Calculated properties

Calculations on monoclinic ordered In0.2Ga0.4Al0.4Sb (C2) with r2SCAN meta-GGA yield a formation enthalpy of -0.25 eV/atom. Calculations on Fe3Os3Ga2 (P-4m2) with r2SCAN meta-GGA yield a formation enthalpy of 0.03 eV/atom. With DFT (PBE), we obtain for orthorhombic AuNaS (Fddd) a formation enthalpy of -0.69 eV/atom. With optB86b-vdW, we obtain for rhombohedral Cs3Cl2 (R-3m) a formation enthalpy of -1.71 eV/atom. With DFT (PBE), we obtain for cubic PtMnAs (F-43m) a formation enthalpy of -0.26 eV/atom. With HSE06 hybrid DFT, we obtain for orthorhombic TaKS3 (Cmc21) a formation enthalpy of -1.24 eV/atom. With r²SCAN+U, we obtain for V2BO4 (Fd-3m) a formation enthalpy of -2.42 eV/atom. Calculations on tetragonal BiSr2Fr2As (P4mm) with r²SCAN+rVV10 yield a formation enthalpy of -0.92 eV/atom. With r²SCAN+U, we obtain for monoclinic manganese(II) pyroarsenate (Mn2As2O7) (C2/m) a formation enthalpy of -1.75 eV/atom. With r2SCAN meta-GGA, we obtain for monoclinic NbScS2 (P21/m) a formation enthalpy of -1.55 eV/atom. With r2SCAN meta-GGA, we obtain for monoclinic lithium tetrahydridogallate (LiGaH4) (C2/c) a formation enthalpy of -0.12 eV/atom. Calculations on Ba2LuTaO6 (Fm-3m) with r²SCANh yield a formation enthalpy of -3.50 eV/atom. With r²SCAN+rVV10, we obtain for thiospinel Ti2CuS4 (Fd-3m) a formation enthalpy of -1.38 eV/atom. With DFT (PBE), we obtain for monoclinic Cr2NaS4 (C2/m) a formation enthalpy of -0.82 eV/atom. Calculations on monoclinic Cd3FeS4O16 (Pm) with DFT (PBEsol) yield a formation enthalpy of -1.38 eV/atom. With r²SCAN+rVV10, we obtain for LiVTe2 (C2/m) a formation enthalpy of -0.78 eV/atom. With r2SCAN meta-GGA, we obtain for orthorhombic AlNi2LiO4 (Cmmm) a formation enthalpy of -2.07 eV/atom. Calculations on orthorhombic PdSeS (Pca21) with r²SCAN+rVV10 yield a formation enthalpy of -0.32 eV/atom. With r²SCAN+rVV10, we obtain for orthorhombic GaCd3Sb3 (Pnma) a formation enthalpy of -0.04 eV/atom. With r2SCAN meta-GGA, we obtain for tetragonal Ga4Li3 (P-4m2) a formation enthalpy of -0.35 eV/atom. Calculations on orthorhombic Ta2CrO6 (Immm) with DFT (PBE) yield a formation enthalpy of -2.49 eV/atom. With HSE06 hybrid DFT, we obtain for trigonal LuTlF4 (P3121) a formation enthalpy of -3.42 eV/atom. Calculations on tetragonal AlGaMn (I4mm) with r2SCAN meta-GGA yield a formation enthalpy of -0.13 eV/atom. With r2SCAN meta-GGA, we obtain for xenotime yttrium orthophosphate (I41/amd) a formation enthalpy of -3.30 eV/atom.